Calculated properties

| crystal | space group | method | minimum distance from Ti to its nearest neighbors [angstrom] | maximum first-shell bond length around titanium [angstrom] |
|---|---|---|---|---|
| HfTi3Si4 | Pm | PBE | 2.569 | 2.844 |